Ca1 Fe1 O5 V1 [C2/c]; r2SCAN+U; net magnetization: 0.00 μB/atom
Ca1 Cl3 Na3 [Pm3̄m]; r2SCAN+rVV10; formation enthalpy: -1.61 eV atom⁻¹
Mo2 Na1 O4 [P2₁/m]; DFT-PBEsol; formation enthalpy: -1.97 eV atom⁻¹
B2 ZrPd [Pm3̄m]; DFT-r2SCAN; net magnetization: 0.00 μB/atom
Co3Mn4O8 [R-3m]; r2SCAN+U; crystal density: 5.42 g/cc; E_hull (compound itself excluded from the hull): 37 meV per atom
Be2 K1 O3 Rb1 [Pnma]; r2SCAN+rVV10; bulk modulus B_0: 56 GPa
cobalt metagermanate (CoGeO₃) [R3̄], double counting: following, kelvin: 600; PBEsol+DMFT at 600 K, paramagnetic; paramagnetic bandgap E_g calculated with DMFT: 3.7 eV; largest long-lived local moment along one axis in paramagnetic DMFT: 2.9 μ_B; largest instantaneous local magnetic moment along one axis from DMFT: 2.90 μ_B
K8Ni2Mo3O16 [C2]; DFT-r2SCAN; volume per atom: 19.3 Å³ per atom